W at the Rh(111)/α-quartz SiO2(0001) coincidence interface with O-terminated SiO2, ground-state solute site, one solute per 0.81 nm² of interface, lattice-matched at 13:4 surface cells with a 13.9° twist, SiO2 strained by -1.5% and -1.5%
functional: DFT-r2SCAN
remark: an idealized interface, with no sites tried inside the SiO2
nearest O neighbor distance of the W solute: 1.99 Å
nearest Rh neighbor distance of the W solute: 2.65 Å
Bader charge of the W solute: 1.63 e
Hirshfeld-partitioned magnetic moment of solute W: 0.00 Bohr magnetons
tungsten solute atomic volume from Voronoi analysis: 12.4 Å3